Simulation summary

* orthorhombic CaRu2C2 [Fddd]: hybrid DFT (HSE06) enthalpy of formation -0.1 eV per atom
* Ba2Se3 [P-1]: rVV10 (remark: doubtful: it includes the strain energy of another functional's geometry) enthalpy of formation -1.6 eV per atom
* monoclinic AuAlSe2 [P2/c]: LAK (remark: doubtful: it includes the strain energy of another functional's geometry) enthalpy of formation -0.6 eV per atom
* rhombohedral PdPbF6 [R-3m]: MS0 enthalpy of formation -1.8 eV per atom
* monoclinic Si4Se5SO2 [C2]: r2SCAN+D3(BJ) (remark: doubtful: it includes the strain energy of another functional's geometry) enthalpy of formation -1.1 eV per atom
* monoclinic Sc6In3PN2 [C2/m]: DFT (LDA) (remark: doubtful: it includes the strain energy of another functional's geometry) enthalpy of formation -1.3 eV per atom
* orthorhombic LaNi4Ge [Cmmm]: hybrid DFT (HSE06) enthalpy of formation -0.4 eV per atom
* monoclinic TlCu3S2 [C2/m]: DFT (LDA) enthalpy of formation -0.3 eV per atom [experiment: formation enthalpy = -145.8 kJ/mol (298 K, EMF)]
* monoclinic Sn6S3TeSe2 [Cm]: DFT (r2SCAN) enthalpy of formation -0.4 eV per atom
* monoclinic Ba3Sr3O2S4 [Cm]: SevenNet-0 (machine-learned potential) enthalpy of formation -2.2 eV per atom
* tetragonal Sr2Ag2SeTeF2 [P4mm]: AM05 enthalpy of formation -2.1 eV per atom
* orthorhombic Co3RhFe2Ga2 [Fmmm]: hybrid DFT (HSE06) enthalpy of formation -0.5 eV per atom
* trigonal Li2GeSTe2 [P3m1]: DFT (PBEsol) enthalpy of formation -0.5 eV per atom
* monoclinic Cu2CdSiSTe3 [Cm]: TPSS (remark: doubtful: it includes the strain energy of another functional's geometry) enthalpy of formation -0.2 eV per atom
* orthorhombic Ba3Mn2O5 [Immm]: r2SCAN+rVV10 (remark: not the ground state) enthalpy of formation -2.5 eV per atom
* cubic TaMn4Os [F-43m]: r2SCAN+rVV10 enthalpy of formation 0.1 eV per atom